According to r2SCAN+rVV10, C2/m As₂Te₃(100) with an Amm2 BaTiO₃(100) overlayer has a work per unit area to separate the interface into two free surfaces of 0.308 J/m2, a minimum distance across the interface d_min of 2.86 Å and an interfacial dipole of 0.500 eV.
At the r2SCAN+rVV10 level, the Sr(111)/rock salt-type KCl(001) interface (remark: this method failed a lab check: a work of adhesion's change between two substrates) shows a reversible work per unit area to separate the interface into two free surfaces of 0.200 J/m2, a W_adh (upper limit 2 × metal surface energy) of 0.198 J/m2 and a contact angle θ of 123 degrees.
At the r2SCAN+rVV10 level, P6₃/mmc V₂AlC(0001) with a Pmmn Cu₃Al(001) overlayer shows a work per unit area to separate the interface into two free surfaces of 4.27 J/m2, a minimum distance across the interface d_min of 2.51 Å and an interfacial contact potential of -0.0745 eV.
According to r2SCAN+rVV10, P6₃/mmc TlInS₂(0001) with a Fm-3m CaS(100) overlayer has a work per unit area to separate the interface into two free surfaces of 0.243 J/m2, a minimum distance across the interface d_min of 3.24 Å and an interfacial dipole of -0.0420 eV.
At the r2SCAN+rVV10 level, C2/c Ba₂ZnO₃(001) with a Fm-3m Al(100) overlayer (remark: this method failed a lab check: work of separation) shows a work per unit area to separate the interface into two free surfaces of 1.23 J/m2.
According to r2SCAN+rVV10, Pnma BaCu₂Se₂(001) with a Fm-3m Al(111) overlayer (remark: this method failed a lab check: work of separation) has a work per unit area to separate the interface into two free surfaces of 1.56 J/m2.
At the r2SCAN+rVV10 level, P-4m2 InGaP₂(112) [zincblende (110)] with an I-43d Cu₁₅Si₄(110) overlayer (remark: this method failed a lab check: work of separation) shows a work per unit area to separate the interface into two free surfaces of 1.72 J/m2.
At the r2SCAN+rVV10 level, P4/nmm LaOBr(001) with a F-43m BeTe(110) overlayer shows a work per unit area to separate the interface into two free surfaces of 0.152 J/m2, a minimum distance across the interface d_min of 3.62 Å and an interfacial dipole of -0.0218 eV.